Within GGA-PBE, Mg$_5$Ge (space group R32) (remark: doubtful) is found to have a DOS within ~0.4 eV of E$_F$ of 0.470 states/eV per atom.
Within GGA-PBE, In substituting for Sn in a sheet of SnO (5.56% In) (remark: doubtful: the average over energy may be far from the value at the Fermi level itself, and can even change the other way) is found to have a DOS within ~0.4 eV of E$_F$ of 0.087 states/eV per atom.
A neutral Y vacancy (V$_{\mathrm{Y}}$) in Y$_2$PCl$_3$ (space group P4/mmm) (24-atom host supercell) was studied in GGA-PBEsol (remark: doubtful), where its DOS within ~0.4 eV of E$_F$ equals 0.443 states/eV per atom.
Within revTPSS, Fe$_6$PtNi (space group P$\bar{6}$m2) is found to have a DOS within ~0.4 eV of E$_F$ of 1.044 states/eV per atom, a spin polarisation of the electronic states near the Fermi level of -67.96 % and a maximum atom-resolved spin moment of 2.747 μ_B.
A neutral Se vacancy (V$_{\mathrm{Se}}$) (site 1 of 2) in Sn$_2$S$_2$SeTe (space group P1) (24-atom host supercell) was studied in rVV10, where its DOS within ~0.4 eV of E$_F$ equals 0.333 states/eV per atom.
Sr2AlGaGe2 (space group Pmm2) was studied in r²SCAN, where its DOS within ~0.4 eV of E$_F$ equals 0.377 states/eV per atom and its ΔE$_{mix}$ vs. P$\bar{6}$m2 SrAlGe and P$\bar{6}$m2 SrGaGe equals 1.874 meV atom⁻¹.
Neutral C in an interstitial position (C$_{\mathrm{i}}$) in Ti$_5$Ge$_3$ (space group P6$_3$/mcm) (32-atom host supercell) was studied in PW91, where its DOS within ~0.4 eV of E$_F$ equals 0.694 states/eV per atom.
Within r²SCAN, NbTi$_3$Si$_2$Ge$_2$ (space group Pmmm) is found to have a DOS within ~0.4 eV of E$_F$ of 0.540 states/eV per atom.
A substitutional Ru impurity at the Co site (Ru$_{\mathrm{Co}}$) in CoCu$_2$ (space group Fm$\bar{3}$m) (dopant: Ru, 25%) was studied in LAK, where its DOS within ~0.4 eV of E$_F$ equals 0.449 states/eV per atom, its spin polarisation of the electronic states near the Fermi level equals -30.16 %, its total spin magnetic moment of the cell equals 7.979 μ_B and its maximum atom-resolved spin moment equals 1.994 μ_B.
A neutral N interstitial in C15 TaV2 (space group Fd-3m) (24-atom cell) was studied in BLYP (remark: doubtful), where its DOS within ~0.4 eV of E$_F$ equals 0.779 states/eV per atom.
A substitutional In impurity at the Sn site (In$_{\mathrm{Sn}}$) (site 3 of 3) in AuCu$_5$Sn$_6$ (space group P$\bar{3}$m1) (dopant: In, 16.7%) was studied in GGA-PBE, where its DOS within ~0.4 eV of E$_F$ equals 0.360 states/eV per atom.
A substitutional Ga impurity at the Al site (Ga$_{\mathrm{Al}}$) (next to 3 Al and 8 Cu) in eta2-AlCu (dopant: Ga, 20%) was studied in DFT-LDA, where its DOS within ~0.4 eV of E$_F$ equals 0.207 states/eV per atom.
Within AM05, a neutral B vacancy (V$_{\mathrm{B}}$) (site 1 of 2) in LiB$_4$Ge (space group Pmmm) (24-atom host supercell) is found to have a DOS within ~0.4 eV of E$_F$ of 0.204 states/eV per atom.
Within WC, TaTi$_3$N$_4$ (space group P$\bar{3}$m1) is found to have a DOS within ~0.4 eV of E$_F$ of 0.601 states/eV per atom.
Within r²SCAN, Ta$_4$Nb$_2$CN$_5$ (space group Pm) is found to have a DOS within ~0.4 eV of E$_F$ of 0.132 states/eV per atom.
Hf$_2$IrPtSi$_2$ (space group Pmc2$_1$) was studied in DFT-LDA, where its DOS within ~0.4 eV of E$_F$ equals 0.473 states/eV per atom.
cubic zirconium nitride was studied in WC, where its DOS within ~0.4 eV of E$_F$ equals 0.307 states/eV per atom.
Within vdW-DF-cx, a substitutional Ru impurity at the Fe site (Ru$_{\mathrm{Fe}}$) in ilmenite TiFeO$_3$ (1 out of 8) is found to have a DOS within ~0.4 eV of E$_F$ of 0.347 states/eV per atom, a spin polarisation of the electronic states near the Fermi level of -95.93 %, a total spin magnetic moment of the cell of 28 μ_B and a maximum atom-resolved spin moment of 3.553 μ_B.
Neutral Cu on the S site (Cu$_{\mathrm{S}}$) (next to 3 Cu) in Na$_2$CuTiS$_4$ (space group P$\bar{6}$m2) (32-atom host supercell) was studied in vdW-DF-cx, where its DOS within ~0.4 eV of E$_F$ equals 0.484 states/eV per atom.
Within r²SCAN, Ti$_2$HfCN$_2$ (space group P3m1) is found to have a DOS within ~0.4 eV of E$_F$ of 0.340 states/eV per atom.
Within DFT-LDA, a substitutional P impurity at the N site (P$_{\mathrm{N}}$) (site 2 of 2) in HfTi$_2$N$_3$ (space group Immm) (dopant: P, 16.7%) is found to have a DOS within ~0.4 eV of E$_F$ of 0.427 states/eV per atom.
YNi$_4$B (space group P6/mmm) was studied in GGA-PBE, where its DOS within ~0.4 eV of E$_F$ equals 0.561 states/eV per atom.
V$_5$B$_2$Si T2 phase was studied in LAK, where its DOS within ~0.4 eV of E$_F$ equals 0.373 states/eV per atom.
Within BLYP, a neutral Si vacancy (V$_{\mathrm{Si}}$) in GeSi$_2$C$_2$Sn (space group I$\bar{4}$m2) (30-atom host supercell) is found to have a DOS within ~0.4 eV of E$_F$ of 0.175 states/eV per atom.